First-principles data

Crystal  Symmetry  Case  Functional  Remark  Result  lab value
MgCaO2  R-3m  -  LDA+U  without LO-TO splitting  ω_max(Γ) 528 cm-1  -
Hf2TiRu3Fe3Sn3  Imm2, No. 44  -  SevenNet-0 (machine-learned potential)  -  modulus of rigidity (Hill average) 22.77 GPa; Hill-averaged Young's modulus 65.06 GPa; νH 0.429; longitudinal sound velocity vl (polycrystalline) 4.090 km/s; transverse sound velocity vt of the polycrystalline aggregate 1.446 km/s; θD from elastic constants 195.6 K  -
Mg4Ga2AsPN8  Pm, No. 6  -  DFT-PBEsol  -  transverse sound velocity vt of the polycrystalline aggregate 4.368 km/s; θD from elastic constants 644.0 K  -
Ni2GeO4  Fd-3m, No. 227  at 12 GPa  DFT-PBEsol  -  lowest Γ-point phonon frequency excluding acoustic modes (imaginary reported as negative) 168.2 cm-1  -
magnesium cadmium zinc sulfide (MgCdZnS3)  Cm, No. 8  -  r2SCAN+D3(BJ)  -  directional harmonic mean hole mass ⟨1/mh*⟩⁻¹ 0.537 m₀  -
Ni2AuSn2 intermetallic  P3m1, No. 156  at 3 GPa  DFT-PBEsol  -  density of states within about 0.2 eV of the Fermi energy 0.397 states/eV per atom  -
ZrAgIn intermetallic  F-43m, No. 216  -  DFT-HSE06  -  longitudinal sound velocity vl (polycrystalline) 4.558 km/s; transverse sound velocity vt of the polycrystalline aggregate 2.439 km/s; θD from elastic constants 287.1 K  -
SrNiRuSi2  F222  -  PET-OMat-S (machine-learned potential)  -  atomic volume 18 Å3/atom  -
titanium ruthenium silicide (TiRu5Si4)  P4/mmm, No. 123  -  DFT-PBEsol  -  density of states within about 0.2 eV of the Fermi energy 0.273 states/eV per atom; modulus of rigidity (Hill average) 108.5 GPa; Hill-averaged Young's modulus 286.6 GPa; elastic stiffness coefficient c11 488.3 GPa; elastic stiffness coefficient c12 130.3 GPa; elastic stiffness coefficient c13 170.5 GPa  -
Au  -  +3% uniaxial strain along [110], other dimensions held  DFT-PBEsol  -  electron-phonon coupling strength λ 0.197; conduction-electron mean free path at 300 K 30.75 nm  unstrained Au (Fm-3m): electron–phonon coupling constant 0.13 (femtosecond pump-probe reflectivity)
yttrium palladium telluride (Y2PdTe)  R-3m, No. 166  -  DFT-r2SCAN  without LO-TO splitting  ω_max(Γ) 161 cm-1  -
ordered ReS0.75Se1.25  P3m1, No. 156  -  rVV10  -  B0 46 GPa  -